DFT results

MgRh<sub>2</sub>In (Fm-3m, #225) by HSEsol → minimum optical phonon frequency ω<sub>min</sub> at the Γ point (imaginary modes negative) 182.0 cm-1
Sr2TiAlO6 (Fm-3m) by r²SCAN → resistivity ρ at 300 K 30.5 μΩ·cm